Calculations on CaVF5 (space group C2/c) with r²SCAN+U yield a heat of formation of -3.65 eV per atom.
Calculations on Ca2MgMoO6 (space group P21/c) with DD-r²SCANH with spin-orbit coupling yield a DD-r²SCANH direct–fundamental gap difference E_g,dir − E_g of 0.08 eV.